Calculated properties

* PtO2 (platinum(IV) oxide), two-dimensional (2D) nanosheet: HSE06@PBE computed E_gap 3.22 eV
* InGaSSe, two-dimensional (2D) nanosheet, two layers, parallel, Se over a hollow: LDA (VWN) computed E_gap 1.08 eV